DFT results

r²SCAN+U predicts that F4 Fe1 Zn1 [Cmmm] has an E_f of -2.56 eV per atom.
rev-vdW-DF2 gives CdGa4Sb4S [R3m] an atomic volume of 28.7 A^3/atom.
r2SCAN gives Fe4 Sc1 Si2 [Pnnm] a ρ_calc of 5.84 g/cc, a ΔE vs. competing phases of 21 meV per atom, a cohesive energy of 4.96 eV per atom and a DOS at the Fermi level of 0.49 per eV per atom.
PBEsol, with HSE06's band energies gives CdSiP2 chalcopyrite an acoustic-phonon contribution to the hole resistivity, to the nearest 5% of 10 %, a hole transport lifetime τ_tr of 82 fs, a c-axis hole mobility (tetragonal, trigonal or hexagonal crystal) of 440 cm2/V·s, a μ_h (best axis, full matrix elements) of 440 cm2/V·s, an abs(S) at n_h = 10¹⁸ cm⁻³ (same model) of 340 μV K⁻¹ and a m*_DOS,h (HSE06 bands) of 0.43 m0.
r²SCAN+rVV10 predicts that Ca4Bi3 [I-43d] has an atomic volume of 31.5 A^3/atom.
r2SCAN gives Ge3 P4 [I-42m] a magnetization M of 0.00 Bohr magnetons per atom.
r2SCAN gives the Ag2 Ru1 Sc8(100) surface [C2/m] a surface energy per unit area of 1.21 J/m^2.
r²SCAN+rVV10 gives Ba2 Sb1 [Fm-3m] a magnetization M of 0.00 Bohr magnetons per atom.
r²SCAN+rVV10 predicts that Ge1 Si2 Te6 [C2/c] has an E_f of -0.01 eV per atom.
r²SCAN+rVV10 predicts that the (11-1) surface of Mo5Cr11 [Pm] has a surface energy per unit area of 3.25 J/m^2.
Boltzmann equation in r²SCAN+U gives As1 Ni1 O3 [P-1] (temperature: 300) (remark: without scattering by spins) an average lattice thermal conductivity at 300 K from the Boltzmann transport equation with r2SCAN+U of 6.06 W/m·K, a lowest directional κ_L at 300 K (r2SCAN+U, phonon BTE) of 3.88 W/m·K and a r2SCAN+U Boltzmann-transport phonon thermal conductivity anisotropy factor (highest/lowest direction) at T = 300 K of 2.10.
r2SCAN gives Ga1 Mo4 S8 [F-43m] a ρ_calc of 5.03 g/cc, a ΔE vs. competing phases of -10 meV per atom and a cohesive energy of 4.69 eV per atom.